Calculated properties

Crystal & System & Theory & Remark & N_broken (back bonds, per cell) \\
\hline
bare m-HfO2(001) in a rearranged geometry after 1:2 exchange of oxygen for chlorine at 2.8 O sites/nm² & 1.05 nm² slab cell & r2SCAN+rVV10 & a rebuilt layer, which a real surface needn't reach & 4 \\
mixed H/F-terminated Si(100)-(2×1), made from the one-H-per-dimer-atom surface by replacing 3.4 H per nm² with F & 1.18 nm² slab cell & r2SCAN+rVV10 & - & 0.0 \\
initially pristine α-Al2O3(0001) after substitution of 2 F for each of 5.1 O atoms per nm² & 1.37 nm² slab cell & r2SCAN+rVV10 & - & 0.0 \\
Cl-substituted a-InGaZnO4 (initially bare, 3.4 O nm⁻² replaced, 2 Cl for each) & 1.16 nm² slab cell & r2SCAN+rVV10 & a rebuilt layer, which a real surface needn't reach; one patch of a glass that a learned potential made & 2 \\
Cu(110) surface carrying 22.3 adsorbed oxygen atoms per nm², with no termination before adsorption & 0.72 nm² slab cell & r2SCAN+rVV10 & a rebuilt layer, which a real surface needn't reach; r2SCAN+rVV10's magnetism here may be an artefact & 60 \\
initially bare AlN(10-10), after adsorbing 4.3 HF per nm² & 0.93 nm² cell & r2SCAN+rVV10 & - & 0.0 \\